Calculated properties

A (111)-oriented surface of Sc3ZrIr4BiSb3 in P-43m, #215 was studied in DFT (r2SCAN), where its γ_surf equals 1.32 J m⁻².